Calculated properties

| Compound | System | Theory | Remark | Hirshfeld magnetic moment of Pd [Bohr magnetons] | net spin moment [Bohr magnetons] |
|---|---|---|---|---|---|
| one Pd atom on free-standing graphene bearing a double vacancy with 4 rim substitutions alternating between N and O | adsorbed state, relaxed | r2SCAN+rVV10 | the spin state depends on the k-mesh | 0.53 | 0.58 |